{"formula": "HfCp(NMe2)3 adsorbed on hydroxylated hexagonal La2O3(0001), with 10.0 OH per nm²", "case": "coverage 0.83 per nm², intact", "xc": "r2SCAN+rVV10", "remark": "one of several forms of this termination; the surface is metastable, as it has a lower form", "Bader net charge on the adsorbed molecule or its fragments [e]": -0.03, "E_vac(after adsorption) − E_vac(before adsorption) [eV]": 0.75}
{"formula": "Ru(acac)2(CO) adsorbed on Ru(10-15)", "case": "acac: acetylacetonate", "xc": "rev-vdW-DF2", "net adsorbate charge (Bader partitioning of the electron density) [e]": -1.24, "adsorption-induced work function change at a coverage of one adsorbate per 1.69 nm² [eV]": -0.44, "highest harmonic vibrational frequency of the adsorbate [cm-1]": 3065}
{"formula": "HCl adsorbed on hydroxylated monoclinic ZrO2(-111), with 2.3 terminal OH, 2.3 bridging OH and 2.3 H2O per nm²", "case": "coverage 0.75 per nm², intact", "xc": "r2SCAN+rVV10", "remark": "at best metastable, as a reacted form is lower in r2SCAN+rVV10", "Bader net charge on the adsorbed molecule or its fragments [e]": -0.04, "E_vac(after adsorption) − E_vac(before adsorption) [eV]": 0.16}
{"formula": "RhCl₂ adsorbate on Rh(111)", "xc": "rev-vdW-DF2", "net adsorbate charge (Bader partitioning of the electron density) [e]": -0.49, "adsorption-induced work function change at a coverage of one adsorbate per 1.01 nm² [eV]": -0.18, "highest harmonic vibrational frequency of the adsorbate [cm-1]": 279}